{"compound": "Al2TeS5", "space_group": "P1, no. 1", "system": "(001) surface", "method": "r2SCAN+rVV10", "remark": "may be polar", "surface formation energy [J/m2]": 0.4}